Formula; System; Method; Remark; Stable charge state throughout the Si band gap [e]
O vacancy close to the Si(001)/HfSiO4 interface; 0.4 Å from the upper (001) face of Si, interface 1, into amorphous HfSiO4; HSE06; "one site in one model; shallow levels aren't counted"; 0.00
Si dangling bond (backed by two O and one Si) with added OH near the interface of SiO2 on Si(001) (model 2); 0.9 Å from interface 1 on the amorphous SiO2 side; HSE06; "one site in one model; shallow levels aren't counted; a lower structure may be missing"; 0.00